DFT results

[r²SCAN] Co3 Mg2 P1 (R3̄m): abs(C_Q) for Co = 34.7 MHz, max. NQR freq. (Co) = 7.39 MHz, zz component of the P electric-field-gradient tensor in its principal axis system = -3.16 ×10²¹ V/m², electric field gradient asymmetry η at the phosphorus nucleus = 0.00
[r²SCAN] ordered LaSn₂.₅Ge₀.₅ (I4mm): abs(C_Q) for Ge = 29.8 MHz, max. NQR freq. (Ge) = 4.96 MHz
[r²SCAN+U] Mn2 O6 Sc1 Ta1 (P2₁/c): abs(C_Q) for Sc = 11.4 MHz, max. NQR freq. (Sc) = 2.36 MHz, zz component of the Ta electric-field-gradient tensor in its principal axis system = 11.5 ×10²¹ V/m², electric field gradient asymmetry η at the tantalum nucleus = 0.43, abs(C_Q) for Ta = 878 MHz, max. NQR freq. (Ta) = 185 MHz
[r²SCAN] Al1 Sc1 Sn1 (Cmcm): abs(C_Q) for Al = 6.46 MHz, max. NQR freq. (Al) = 1.74 MHz, zz component of the Sn electric-field-gradient tensor in its principal axis system = -8.95 ×10²¹ V/m², electric field gradient asymmetry η at the tin nucleus = 0.84
[r²SCAN] Ca8 Cu2 Mg1 (C2/m): abs(C_Q) for Cu = 3.03 MHz, max. NQR freq. (Cu) = 1.71 MHz
[r²SCAN] Mn2CoInC (P4/mmm): abs(C_Q) for Co = 88.8 MHz, max. NQR freq. (Co) = 19.0 MHz, zz component of the In electric-field-gradient tensor in its principal axis system = -1.75 ×10²¹ V/m², electric field gradient asymmetry η at the indium nucleus = 0.00, abs(C_Q) for In = 32.6 MHz, max. NQR freq. (In) = 5.43 MHz
[r²SCAN] Au1 Ga2 Pd1 Sr1 (P4/nmm): abs(C_Q) for Pd = 22.5 MHz, max. NQR freq. (Pd) = 6.74 MHz
[r²SCAN+rVV10] As1 La6 Sb2 Te3 (C2/m): abs(C_Q) for As = 8.67 MHz, max. NQR freq. (As) = 4.79 MHz
[r²SCAN] C1 Hf1 Se1 Ti1 (P3̄m1): abs(C_Q) for Ti = 8.41 MHz, max. NQR freq. (Ti) = 1.80 MHz, zz component of the Se electric-field-gradient tensor in its principal axis system = 7.85 ×10²¹ V/m², electric field gradient asymmetry η at the selenium nucleus = 0.00
[r²SCAN] Ba2 Ge4 In1 Zn3 (P4̄m2): abs(C_Q) for In = 109 MHz, max. NQR freq. (In) = 18.2 MHz
[r²SCAN+rVV10] Br1 Cl1 O1 Os1 (Imm2): abs(C_Q) for Br = 343 MHz, max. NQR freq. (Br) = 174 MHz, zz component of the Cl electric-field-gradient tensor in its principal axis system = -19.2 ×10²¹ V/m², electric field gradient asymmetry η at the chlorine nucleus = 0.55, abs(C_Q) for Cl = 37.9 MHz, max. NQR freq. (Cl) = 19.9 MHz
[r²SCAN+rVV10] Ag1 S3 Se1 Sn2 (R3̄m): abs(C_Q) for S = 5.89 MHz, max. NQR freq. (S) = 3.37 MHz
[r²SCAN] Ag2 Ca2 Mg1 (P4/mbm): abs(C_Q) for Mg = 4.70 MHz, max. NQR freq. (Mg) = 1.41 MHz, zz component of the Ag electric-field-gradient tensor in its principal axis system = 5.54 ×10²¹ V/m², electric field gradient asymmetry η at the silver nucleus = 0.24
[r²SCAN+rVV10] As1 Ba1 Cs1 S4 (Pnma): abs(C_Q) for Ba = 38.5 MHz, max. NQR freq. (Ba) = 19.6 MHz, zz component of the As electric-field-gradient tensor in its principal axis system = -0.40 ×10²¹ V/m², electric field gradient asymmetry η at the arsenic nucleus = 0.91, abs(C_Q) for As = 2.98 MHz, max. NQR freq. (As) = 1.69 MHz
[r²SCAN+rVV10] C₁₇H₁₇ClN₂O (P1̄): abs(C_Q) for Cl = 68.8 MHz, max. NQR freq. (Cl) = 34.5 MHz
[r²SCAN] Ga1 Pd1 Pt14 (Amm2): abs(C_Q) for Ga = 5.00 MHz, max. NQR freq. (Ga) = 2.70 MHz
[r²SCAN+rVV10] Bi2 Cs2 K1 Tl1 (Ibam): abs(C_Q) for K = 2.64 MHz, max. NQR freq. (K) = 1.36 MHz, zz component of the Tl electric-field-gradient tensor in its principal axis system = 2.97 ×10²¹ V/m², electric field gradient asymmetry η at the thallium nucleus = 0.62, zz component of the Bi electric-field-gradient tensor in its principal axis system = -74.7 ×10²¹ V/m², electric field gradient asymmetry η at the bismuth nucleus = 0.12
[r²SCAN] F5 K1 Na1 Nb1 O1 (P4/nmm): abs(C_Q) for Na = 1.68 MHz, max. NQR freq. (Na) = 0.839 MHz, zz component of the Nb electric-field-gradient tensor in its principal axis system = -11.4 ×10²¹ V/m², electric field gradient asymmetry η at the niobium nucleus = 0.00, abs(C_Q) for Nb = 88.0 MHz, max. NQR freq. (Nb) = 14.7 MHz
[r²SCAN] As1 Ge2 Pd6 (P6̄2m): abs(C_Q) for As = 9.37 MHz, max. NQR freq. (As) = 4.69 MHz
[r²SCAN+U+rVV10] NaCu2HgCl6 (C2/c): abs(C_Q) for Cu = 51.4 MHz, max. NQR freq. (Cu) = 28.9 MHz
[r²SCAN] RbCoZrS3 (P21/m): abs(C_Q) for Co = 19.9 MHz, max. NQR freq. (Co) = 4.20 MHz, zz component of the Zr electric-field-gradient tensor in its principal axis system = 1.51 ×10²¹ V/m², electric field gradient asymmetry η at the zirconium nucleus = 0.78, abs(C_Q) for Zr = 6.41 MHz, max. NQR freq. (Zr) = 1.76 MHz
[r²SCAN+rVV10] C₇H₆ClN₅Zn (P2₁/c): abs(C_Q) for Cl = 24.6 MHz, max. NQR freq. (Cl) = 12.4 MHz
[r²SCAN+rVV10] Na3Ba2SrBiSb2 (Amm2): abs(C_Q) for Sr = 36.8 MHz, max. NQR freq. (Sr) = 6.13 MHz, zz component of the Bi electric-field-gradient tensor in its principal axis system = -10.6 ×10²¹ V/m², electric field gradient asymmetry η at the bismuth nucleus = 0.21, abs(C_Q) for Bi = 108 MHz, max. NQR freq. (Bi) = 17.9 MHz
[r²SCAN+rVV10] Br6 K1 Os1 (R3̄m): abs(C_Q) for Br = 303 MHz, max. NQR freq. (Br) = 152 MHz
[r²SCAN] In2 Pd1 Pt1 (P4/mmm): abs(C_Q) for In = 39.8 MHz, max. NQR freq. (In) = 6.32 MHz
[r²SCAN+U] NaCaMgFeSi4O12 (C2): abs(C_Q) for Ca = 4.65 MHz, max. NQR freq. (Ca) = 0.964 MHz, zz component of the Mg electric-field-gradient tensor in its principal axis system = 0.24 ×10²¹ V/m², electric field gradient asymmetry η at the magnesium nucleus = 0.55, abs(C_Q) for Mg = 1.16 MHz, max. NQR freq. (Mg) = 0.330 MHz
[r²SCAN] potassium tetrafluorobromate (I4/mcm): abs(C_Q) for Br = 1193 MHz, max. NQR freq. (Br) = 596 MHz, zz component of the F electric-field-gradient tensor in its principal axis system = 20.0 ×10²¹ V/m², electric field gradient asymmetry η at the fluorine nucleus = 0.12
[r²SCAN] In2 La3 Mg3 Pd1 (P6̄2m): abs(C_Q) for Mg = 1.37 MHz, max. NQR freq. (Mg) = 0.406 MHz, zz component of the Pd electric-field-gradient tensor in its principal axis system = -7.60 ×10²¹ V/m², electric field gradient asymmetry η at the palladium nucleus = 0.00, abs(C_Q) for Pd = 121 MHz, max. NQR freq. (Pd) = 36.4 MHz
[r²SCAN] La1 O6 Rh2 Sr1 (Imm2): abs(C_Q) for La = 61.5 MHz, max. NQR freq. (La) = 12.0 MHz, zz component of the Rh electric-field-gradient tensor in its principal axis system = -4.30 ×10²¹ V/m², electric field gradient asymmetry η at the rhodium nucleus = 0.39
[r²SCAN+U] F3 K2 Mn1 O4 S1 (Pbcn): abs(C_Q) for Mn = 46.2 MHz, max. NQR freq. (Mn) = 12.7 MHz, zz component of the S electric-field-gradient tensor in its principal axis system = -3.17 ×10²¹ V/m², electric field gradient asymmetry η at the sulfur nucleus = 1, abs(C_Q) for S = 5.32 MHz, max. NQR freq. (S) = 3.07 MHz
[r²SCAN] La2MgRh3Ge4 (P-4m2): abs(C_Q) for Mg = 0.910 MHz, max. NQR freq. (Mg) = 0.273 MHz
[r²SCAN] Mg1 Mn1 Zn4 (F4̄3m): abs(C_Q) for Mn = 3.74 MHz, max. NQR freq. (Mn) = 1.12 MHz, zz component of the Zn electric-field-gradient tensor in its principal axis system = -1.27 ×10²¹ V/m², electric field gradient asymmetry η at the zinc nucleus = 0.96, abs(C_Q) for Zn = 3.76 MHz, max. NQR freq. (Zn) = 1.00 MHz